Crystal	Theory	Remark	Reaction energy of formation from solid titanium, gaseous CH4 and gaseous H2 [eV]
Ti(CH2)(CH3)/Ti5Si3(0001) with mixed Si/Ti termination	optB88-vdW//rev-vdW-DF2	the same calculation in rev-vdW-DF2 missed its lab check; the program warned about an electronic state; some starts fell apart, so it may be short-lived	0.12